Compound	Symmetry	Method	Remark	TO phonon wavenumber at the Brillouin zone centre [cm^-1]	observed
cubic aluminium nitride	F-43m	revPBE	-	626	zone-centre TO phonon 655 cm⁻¹ (zincblende)
CdO	Fm-3m	vdW-DF3-opt2	-	253	zone-centre TO phonon 270 cm⁻¹ (cubic)
zinc-blende GaN	F-43m	SCAN	-	547	zone-centre TO phonon 552 cm⁻¹ (zincblende)
sodium iodide	Fm-3m	r2SCANh	-	115	zone-centre TO phonon 116 cm⁻¹ (NaCl type, infrared absorption)
monoclinic lanthanum orthovanadate	-	BLYP	the highest polar mode's	834	-
gamma-CuI	F-43m	r2SCAN+D4	-	136	zone-centre TO phonon 126 cm⁻¹ (zincblende, k = 0)
ilmenite-type magnesium metatitanate	-	B3LYP	the highest polar mode's	714	-
manganosite (manganese monoxide)	-	vdW-DF2	-	148	zone-centre TO phonon 262 cm⁻¹ (infrared reflectivity oscillator fit)
ZB gallium(III) arsenide	-	vdW-DF2	-	226	zone-centre TO phonon 267 cm⁻¹ (zincblende, neutron scattering)
stibnite Sb2S3	Pnma	r2SCAN+rVV10	the highest polar mode's	344	-
zinc-blende HgSe	F-43m	vdW-DF-cx	-	122	zone-centre TO phonon 130 cm⁻¹ (zinc blende, 298 K, resonance Raman scattering)
rock-salt calcia	Fm-3m	revPBE	-	240	zone-centre TO phonon 295 cm⁻¹